{"compound": "BaGaF5", "space_group": "P212121", "system": "Zn on Ga's site", "method": "r2SCAN with HSE06 band edges", "remark": "further charges may be stable; Its formation energy is below zero at every Fermi level, so either the crystal takes up this defect in bulk, or a competing phase that would limit it isn't listed", "zero phonon line (electron capture at charge 0) [eV]": 4.92, "relaxation energy (electron capture at charge 0) [eV]": 1.69, "mean phonon energy (electron capture at charge 0) [meV]": 59, "lower bound on the Huang Rhys factor (electron capture at charge 0)": 28.8, "classical barrier to nonradiative capture (electron capture at charge 0) [eV]": 1.54, "emission peak if radiative (electron capture at charge 0) [eV]": 3.23}
{"compound": "hexagonal cadmium selenide", "system": "Se on the Cd site", "method": "hybrid DFT (HSE06)", "zero phonon line (electron capture at charge +1) [eV]": 1.14, "relaxation energy (electron capture at charge +1) [eV]": 0.57, "mean phonon energy (electron capture at charge +1) [meV]": 20, "lower bound on the Huang Rhys factor (electron capture at charge +1)": 28.9, "classical barrier to nonradiative capture (electron capture at charge +1) [eV]": 0.14, "emission peak if radiative (electron capture at charge +1) [eV]": 0.57}
{"compound": "orthorhombic silicon diselenide", "system": "Br substituting for Se", "method": "r2SCAN+rVV10 with HSE06 band edges", "zero phonon line (hole capture at charge 0) [eV]": 1.47, "relaxation energy (hole capture at charge 0) [eV]": 0.94, "mean phonon energy (hole capture at charge 0) [meV]": 18, "lower bound on the Huang Rhys factor (hole capture at charge 0)": 52.2, "classical barrier to nonradiative capture (hole capture at charge 0) [eV]": 0.07}
{"compound": "orthorhombic ZnMg₂SeS₂", "space_group": "Cmc2₁", "system": "Ho substituting for Zn", "method": "r2SCAN with HSE06 band edges", "remark": "further charges may be stable", "zero phonon line (hole capture at charge 0) [eV]": 3.41, "relaxation energy (hole capture at charge 0) [eV]": 0.65, "mean phonon energy (hole capture at charge 0) [meV]": 28, "lower bound on the Huang Rhys factor (hole capture at charge 0)": 23.2, "classical barrier to nonradiative capture (hole capture at charge 0) [eV]": 2.91, "emission peak if radiative (hole capture at charge 0) [eV]": 2.76}
{"compound": "monoclinic Ho₂Si₄CN₆", "space_group": "P2₁/c", "system": "Mg substituting for Ho, at (0.17, 0.07, 0.91) on a 4e lattice site", "method": "r2SCAN with HSE06 band edges", "remark": "further charges may be stable", "zero phonon line (electron capture at charge 0) [eV]": 3.62, "relaxation energy (electron capture at charge 0) [eV]": 0.77, "mean phonon energy (electron capture at charge 0) [meV]": 67, "classical barrier to nonradiative capture (electron capture at charge 0) [eV]": 2.61, "emission peak if radiative (electron capture at charge 0) [eV]": 2.84, "emission width at 300 K (electron capture at charge 0) [eV]": 0.58}
{"compound": "tetragonal Pr₄Na₅Si₄O₁₆F", "space_group": "I4̄", "system": "Cl substituting for O, at (x, y, z) = (0.11, 0.38, 0.03), Wyckoff 8g", "method": "r2SCAN with HSE06 band edges", "zero phonon line (hole capture at charge -1) [eV]": 4.85, "relaxation energy (hole capture at charge -1) [eV]": 1.54, "mean phonon energy (hole capture at charge -1) [meV]": 68, "lower bound on the Huang Rhys factor (hole capture at charge -1)": 22.6, "classical barrier to nonradiative capture (hole capture at charge -1) [eV]": 1.79, "emission peak if radiative (hole capture at charge -1) [eV]": 3.31}
{"compound": "hexagonal Nb₂Sr₄O₉", "space_group": "P6₃/m", "system": "interstitial H atom", "method": "r2SCAN with HSE06 band edges", "zero phonon line (hole capture at charge -1) [eV]": 3.28, "relaxation energy (hole capture at charge -1) [eV]": 2.23, "emission peak if radiative (hole capture at charge -1) [eV]": 1.04, "emission width at 300 K (hole capture at charge -1) [eV]": 0.83}
{"compound": "wurtzite CdS", "space_group": "P63mc", "system": "interstitial Cd", "method": "hybrid DFT (HSE06)", "remark": "further charges may be stable", "zero phonon line (hole capture at charge +1) [eV]": 1.90, "relaxation energy (hole capture at charge +1) [eV]": 0.56, "mean phonon energy (hole capture at charge +1) [meV]": 26, "lower bound on the Huang Rhys factor (hole capture at charge +1)": 21.7, "classical barrier to nonradiative capture (hole capture at charge +1) [eV]": 0.82, "emission peak if radiative (hole capture at charge +1) [eV]": 1.35}
{"compound": "tetragonal ZnMgSe₂", "space_group": "I4̄2d", "system": "Li substituting for Mg", "method": "r2SCAN+rVV10 with HSE06 band edges", "remark": "further charges may be stable", "zero phonon line (electron capture at charge 0) [eV]": 2.42, "relaxation energy (electron capture at charge 0) [eV]": 0.46, "mean phonon energy (electron capture at charge 0) [meV]": 27, "lower bound on the Huang Rhys factor (electron capture at charge 0)": 17.4, "classical barrier to nonradiative capture (electron capture at charge 0) [eV]": 2.06, "emission peak if radiative (electron capture at charge 0) [eV]": 1.96}
{"compound": "rutile tin dioxide", "space_group": "P4₂/mnm", "system": "Ti substituting for Sn", "method": "r2SCAN with HSE06 band edges", "zero phonon line (electron capture at charge +1) [eV]": 2.49, "relaxation energy (electron capture at charge +1) [eV]": 1.01, "mean phonon energy (electron capture at charge +1) [meV]": 53, "lower bound on the Huang Rhys factor (electron capture at charge +1)": 19.0, "classical barrier to nonradiative capture (electron capture at charge +1) [eV]": 0.55, "emission peak if radiative (electron capture at charge +1) [eV]": 1.49}
{"compound": "monoclinic YBaKSi₂O₇", "space_group": "P2₁/c", "system": "K monovacancy", "method": "r2SCAN with HSE06 band edges", "remark": "further charges may be stable", "zero phonon line (electron capture at charge 0) [eV]": 5.10, "relaxation energy (electron capture at charge 0) [eV]": 1.43, "mean phonon energy (electron capture at charge 0) [meV]": 67, "lower bound on the Huang Rhys factor (electron capture at charge 0)": 21.3, "classical barrier to nonradiative capture (electron capture at charge 0) [eV]": 2.34, "emission peak if radiative (electron capture at charge 0) [eV]": 3.66}
{"compound": "monoclinic Al₂Ca₃P₄", "space_group": "C2/c", "system": "Al on the P site, 8f site, fractional coordinates 0.11, 0.33, 0.48", "method": "r2SCAN with HSE06 band edges", "remark": "further charges may be stable", "zero phonon line (hole capture at charge -1) [eV]": 0.98, "relaxation energy (hole capture at charge -1) [eV]": 0.35, "mean phonon energy (hole capture at charge -1) [meV]": 32, "lower bound on the Huang Rhys factor (hole capture at charge -1)": 11.0, "classical barrier to nonradiative capture (hole capture at charge -1) [eV]": 0.28, "emission peak if radiative (hole capture at charge -1) [eV]": 0.63}
{"compound": "tetragonal Al₂CS", "space_group": "I4̄2d", "system": "interstitial S", "method": "r2SCAN with HSE06 band edges", "zero phonon line (hole capture at charge 0) [eV]": 1.50, "relaxation energy (hole capture at charge 0) [eV]": 1.32}
{"compound": "cubic GaIn₃P₄", "space_group": "P4̄3m", "system": "P on the In site", "method": "r2SCAN with HSE06 band edges", "zero phonon line (hole capture at charge +1) [eV]": 0.95, "relaxation energy (hole capture at charge +1) [eV]": 0.40, "mean phonon energy (hole capture at charge +1) [meV]": 30, "lower bound on the Huang Rhys factor (hole capture at charge +1)": 13.2, "classical barrier to nonradiative capture (hole capture at charge +1) [eV]": 0.19, "emission peak if radiative (hole capture at charge +1) [eV]": 0.55}
{"compound": "triclinic HfZrO₄ (HZO)", "space_group": "P1̄", "system": "Hf monovacancy", "method": "r2SCAN with HSE06 band edges", "remark": "further charges may be stable", "zero phonon line (electron capture at charge -3) [eV]": 3.39, "relaxation energy (electron capture at charge -3) [eV]": 1.37, "mean phonon energy (electron capture at charge -3) [meV]": 56, "lower bound on the Huang Rhys factor (electron capture at charge -3)": 24.4, "classical barrier to nonradiative capture (electron capture at charge -3) [eV]": 0.75, "emission peak if radiative (electron capture at charge -3) [eV]": 2.03}
{"compound": "monoclinic SrBa₅O₆", "space_group": "C2/m", "system": "Sr monovacancy", "method": "r2SCAN with HSE06 band edges", "remark": "further charges may be stable", "zero phonon line (electron capture at charge -1) [eV]": 3.01}